Computed values

low-density SiO₂ glass, one H2O molecule, at the migration bottleneck of one glass model, centred 3.02 Å from the nearest atom before gas insertion, tightest contact 2.19 Å from guest H to host O / rev-vdW-DF2 on r2SCAN+rVV10 geometries (remark: not checked against measurements; the glass is a bond-switching model; what the saddle joins is unconfirmed; a lower path may be missing; the top is approximate, as no saddle converged) / barrier to permeation (highest point of the easiest path through the glass, relative to the free gas): -0.22 eV / barrier to diffusion (highest point of the easiest path through the glass, relative to the lowest site): 0.18 eV